{"formula": "hexagonal KGeSb", "sg": "P6_3mc, hexagonal", "xc": "r2SCAN+SOC", "conduction-band effective mass [mₑ]": 0.08}
{"formula": "tetragonal ordered Ta0.5Nb0.5Ge0.5Si1.5", "sg": "P4mm, tetragonal", "xc": "r2SCAN", "cell volume per atom [Å^3/atom]": 15.0}